compound; symmetry; system; method; remark; formation energy [eV]
Ga₆Ge₅; #167; neutral antisite Ge on the Ga sublattice, 44-atom cell, Ga-rich; DFT (LDA); doubtful: it includes the strain energy of another functional's geometry; 0.45
MgPb₂Se₃; #164; neutral antisite Pb on the Se sublattice (site 4 of 4), 48-atom cell, from the pure elements; DFT (LDA); doubtful: it includes the strain energy of another functional's geometry; 3.67